Computed values

crystal  symmetry  system  functional  remark  result
trigonal Sc₂₄Mg₈B₃₂F₃  No. 156  -  r2SCAN  the magnetic order is undecided  net moment 0.0 μB per atom
LiCaLu31O46  P1  -  r2SCAN  -  shear modulus 70 GPa; Young's modulus 183 GPa
ZnGa2GeP4  I-42m  -  HSE06  -  calculated least direct gap 2.17 eV; calculated band gap with spin-orbit coupling 2.07 eV; density 4.11 g/cm³; energy above competing phases 2 meV/atom
cubic yttrium palladium germanide (Y₃Pd₂₀Ge₆)  No. 225  -  r2SCAN  -  shear modulus 37 GPa; Young's modulus 102 GPa
SnGeO4  P21/c  (010) surface  r2SCAN  -  surface energy 1.3 J/m²
orthorhombic scandium palladium silicide (ScPdSi)  No. 62  (2 1 0) slab  r2SCAN  -  surface energy 1.6 J/m²
monoclinic AgCuZnSiS₄(0 1 0) slab  No. 7  sites: 1  RPA, on RPBE's structures  -  adsorption energy of CO in the RPA -0.35 eV
hexagonal Ni  No. 194  -  r2SCAN, harmonic  -  lowest optical phonon at Γ (negative if imaginary) by r2SCAN 107 cm⁻¹; highest phonon at Γ without the LO shift by r2SCAN 294 cm⁻¹; lowest phonon among the waves that double the cell (negative if imaginary) by r2SCAN -146 cm⁻¹; most imaginary phonon (negative, or 0 if there is none) by r2SCAN -146 cm⁻¹; top of the phonon spectrum by r2SCAN 307 cm⁻¹
LaTi3NbN5  Pmmn  -  PBEsol  -  density 6.68 g/cm³; energy above competing phases 72 meV/atom; states at Fermi level 0.32 per eV per atom
triclinic CaSiF₆  No. 2  -  HSE06  -  calculated band gap 9.9 eV
triclinic CrSn₆Ge₆Te₁₃  No. 1  -  r2SCAN  -  largest atomic moment 3.44 μB; magnetisation 0.00 T; size of the spin polarisation at Fermi level 0.00 %; lead of parallel spins over the best other order -5 meV per magnetic atom
rhombohedral tantalum aluminum carbide (Ta₂Al₄C₅)  No. 166  -  r2SCAN  -  volume 11 Å³ per atom